- perovskite CaTiO3 with 4 Hf for Ti in 8 formula units, one quasi-random cell, stress-free, space group P1: r2SCAN+rVV10 (remark: not checked against measurements) mean bond length of Ca 2.447 Å, shortest bond of Ca 2.295 Å, effective coordination number of Ca 6.9, largest displacement of Ca from its ideal site 0.35 Å, mean bond length of Ti 1.955 Å, shortest bond of Ti 1.849 Å
- Ruddlesden-Popper Ca3Zr2O7, (001) film at +2% biaxial strain, space group Cmc21: r2SCAN+rVV10 (remark: not checked against measurements) mean bond length of Ca 2.410 Å, shortest bond of Ca 2.244 Å, effective coordination number of Ca 5.7, largest displacement of Ca from its ideal site 0.41 Å, mean bond length of Zr 2.113 Å, shortest bond of Zr 2.057 Å
- CaZrO<sub>3</sub> crystallized in a perovskite lattice, (001) thin film at a biaxial misfit strain of 0%, Pnma symmetry: r2SCAN+rVV10 (remark: not checked against measurements) mean bond length of Ca 2.438 Å, shortest bond of Ca 2.317 Å, effective coordination number of Ca 6.3, largest displacement of Ca from its ideal site 0.31 Å, mean bond length of Zr 2.098 Å, shortest bond of Zr 2.092 Å
- Ruddlesden-Popper Sr3Ti2O7 with 4 Ca for Sr in 2 formula units, lowest arrangement found, stress-free, space group Cmc21: r2SCAN+rVV10 (remark: not checked against measurements) mean bond length of Ca 2.451 Å, shortest bond of Ca 2.243 Å, effective coordination number of Ca 6.8, largest displacement of Ca from its ideal site 0.15 Å, mean bond length of Sr 2.708 Å, shortest bond of Sr 2.538 Å
- Si-alloyed CaTiO<sub>3</sub> perovskite with 1 Si on the Ti sublattice per 8 formula units, unstressed P-1 structure: r2SCAN+rVV10 (remark: not checked against measurements) mean bond length of Ca 2.473 Å, shortest bond of Ca 2.315 Å, effective coordination number of Ca 8, largest displacement of Ca from its ideal site 0.23 Å, mean bond length of Ti 1.946 Å, shortest bond of Ti 1.921 Å
- CaTiO<sub>3</sub> crystallized in a perovskite lattice, (110) thin film at a biaxial misfit strain of -2%, Pnma symmetry: r2SCAN+rVV10 (remark: not checked against measurements) mean bond length of Ca 2.432 Å, shortest bond of Ca 2.298 Å, effective coordination number of Ca 7.6, largest displacement of Ca from its ideal site 0.27 Å, mean bond length of Ti 1.944 Å, shortest bond of Ti 1.919 Å
- Ca-alloyed SrTiO<sub>3</sub> perovskite with 6 Ca on the Sr sublattice per 8 formula units, one SQS supercell relaxed to zero stress, P42mc symmetry: r2SCAN+rVV10 (remark: not checked against measurements) mean bond length of Ca 2.489 Å, shortest bond of Ca 2.320 Å, effective coordination number of Ca 7.9, largest displacement of Ca from its ideal site 0.44 Å, mean bond length of Sr 2.659 Å, shortest bond of Sr 2.563 Å
- RP-structured Ca<sub>4</sub>Zr<sub>3</sub>O<sub>10</sub>, unstressed P21/c structure: r2SCAN+rVV10 (remark: not checked against measurements; the Ruddlesden-Popper cell can't hold tilts that may lower it) mean bond length of Ca 2.399 Å, shortest bond of Ca 2.249 Å, effective coordination number of Ca 5.7, largest displacement of Ca from its ideal site 0.34 Å, mean bond length of Zr 2.099 Å, shortest bond of Zr 2.064 Å
- perovskite CaHfO3, (001) film at 0% biaxial strain, space group Pnma: r2SCAN+rVV10 (remark: not checked against measurements; functionals give different space groups) mean bond length of Ca 2.443 Å, shortest bond of Ca 2.317 Å, effective coordination number of Ca 6.4, largest displacement of Ca from its ideal site 0.30 Å, mean bond length of Hf 2.079 Å, shortest bond of Hf 2.075 Å
- Ruddlesden-Popper Ca2ZrO4, (001) film at 0% biaxial strain, space group Pbca: r2SCAN+rVV10 (remark: not checked against measurements) mean bond length of Ca 2.350 Å, shortest bond of Ca 2.242 Å, effective coordination number of Ca 5.1, largest displacement of Ca from its ideal site 0.34 Å, mean bond length of Zr 2.103 Å, shortest bond of Zr 2.086 Å
- defect-pyrochlore CaGeO3, stress-free, space group Fd-3m: r2SCAN+rVV10 (remark: not checked against measurements; the defect-pyrochlore cell's phonons weren't tested) mean bond length of Ca 2.403 Å, effective coordination number of Ca 6, mean bond length of Ge 1.899 Å, effective coordination number of Ge 6
- Ge-alloyed CaTiO<sub>3</sub> perovskite with 1 Ge on the Ti sublattice per 8 formula units, unstressed P-1 structure: r2SCAN+rVV10 (remark: not checked against measurements) mean bond length of Ca 2.464 Å, shortest bond of Ca 2.322 Å, effective coordination number of Ca 7.8, largest displacement of Ca from its ideal site 0.24 Å, mean bond length of Ti 1.951 Å, shortest bond of Ti 1.936 Å